crystal	space group	case	method	work function [eV]
Fe2VGa	Fm-3m	(210) surface	r²SCAN	4.24
(1$\bar{2}$2)-oriented triclinic Ti$_6$Ni$_5$Ga surface	P$\bar{1}$	-	r²SCAN	4.11
(20$\bar{1}$)-oriented monoclinic Co$_4$Pd surface	C2/c	-	r2SCAN+rVV10	4.96
PtCdIn2	Cmcm	(111) surface	r²SCAN	4.00
(210)-oriented orthorhombic Pt$_3$Ge$_2$ surface	Pnma	-	r²SCAN	4.99
(041)-oriented orthorhombic LaCo$_4$Al surface	Cmmm	-	r²SCAN	3.61
(110)-oriented tetragonal V$_2$Sn surface	I4/mmm	-	r²SCAN	4.29
Mn3Al	P63/mmc	(0001) surface	r²SCAN	4.39